[HSEsol] Zn2SnGeSb4 [I-4]: atomic volume = 29.2 Å^3/atom
[r²SCAN] Ag₂CdGeTe₄ [I-4, No. 82], (102) slab: E_surf = 0.32 J m⁻²